| crystal | space group | theory | remark | result |
|---|---|---|---|---|
| YAl₂ | Fd3̄m, cubic | RPBE | not checked against measurements | energy of formation of a Schottky defect per formula unit in the dilute limit 4.65 eV; exchange antisite (A_B + B_A) formation energy, defects far apart 3.35 eV; E_f(V_Al + Al_i) at infinite separation 5.11 eV; E_f(V_Y + Y_i) at infinite separation 7.60 eV |
| AlPt | P2₁3, cubic | r2SCAN | not checked against measurements | energy of formation of a Schottky defect per formula unit in the dilute limit 3.20 eV; exchange antisite (A_B + B_A) formation energy, defects far apart 3.98 eV; E_f(V_Pt + Pt_i) at infinite separation 5.69 eV; E_f(V_Al + Al_i) at infinite separation 6.88 eV |